Calculated properties

Compound	Space group	System	Method	Remark	Result
cubic HfLaNaO6Ti	F-43m	-	DFT (r2SCAN)	doubtful	me* 0.67 m0
rhombohedral ordered In0.5Ga0.5AlO3	R3	+0.8% isotropic strain within the (0001) plane	DFT (LDA)	-	me* 0.27 m0
Mn3Cd3O8	C2/m	-0.75% uniaxial strain along [010]	DFT (PBEsol)	-	maximum first-shell O–neighbour separation r_max 2.272 angstrom; average lateral strain 0.188 %
monoclinic ordered In0.25Sc0.375Al0.375N	Pm	-	DFT (LDA)	doubtful: it includes the strain energy of another functional's geometry	formation energy from the elements -1.33 eV atom⁻¹
orthorhombic Ge6HfSi4Sn	C222	-	HSEsol	doubtful: the step to a band edge, which was taken from another method's bands, may not hold here	theoretical Eg (direct) 0.699 eV
cubic BiBr6Cs2Tl	Fm-3m	-	DFT (PBE)	-	theoretical Eg (direct) 1.749 eV
orthorhombic IrRu3	Pmm2	+0.75% isotropic strain within the (010) plane	DFT (PBEsol)	-	DOS within ~0.2 eV of EF 0.794 states/eV per atom; average band velocity magnitude at EF 5.889 10⁵ m/s; strain energy Es 3.478 meV/atom; mean biaxial stress (tension positive) 5.482 GPa
trigonal GeSb4Te7	-	+2% isotropic strain within the (0001) plane	rev-vdW-DF2	-	volume 32.2 Å^3/atom
tetragonal ordered Mn3In0.5Ga0.5C	P4/mmm	+3% isotropic strain within the (001) plane	DFT (PBE)	-	DOS within ~0.2 eV of EF 0.940 states/eV per atom; electron spin polarization in an energy window around EF -36.83 %; maximum site-projected spin moment 2.179 μ_B; mean biaxial stress (tension positive) 3.455 GPa
rhombohedral PbS2Sn	R-3m	-	DFT (r2SCAN)	doubtful: it includes the strain energy of another functional's geometry	formation energy from the elements -0.54 eV atom⁻¹
orthorhombic Al4CoCuNi2	Pmmm	-	DFT (PBEsol)	-	maximum first-shell Cu–neighbour separation r_max 2.523 angstrom
monoclinic ordered In0.5Al0.5P0.75As0.25	Pm	-	hybrid DFT (HSE06)	-	theoretical Eg (direct) 1.796 eV
tetragonal BaMn2O6Pr	P4/mmm	-	PBE+U	-	volume 12.3 Å^3/atom
trigonal CGe2HfSi2	P3m1	-	DFT (PBE)	doubtful: the cells may differ in a second way, such as a distortion that only some of them made, so their differences needn't come from the stated change	formation energy from the elements 0.20 eV atom⁻¹
orthorhombic FePtSr	Imma	-	DFT (PBEsol)	-	volume 18.6 Å^3/atom
orthorhombic NbW6	Fmmm	-1% [001] uniaxial strain	GFN1-xTB (tight binding)	-	volume 16.9 Å^3/atom